We ran r2SCAN meta-GGA on SrGaCmO₄ (space group I4mm, tetragonal) and found that its Cm spin moment magnitude (with SOC) is 6.23 μB.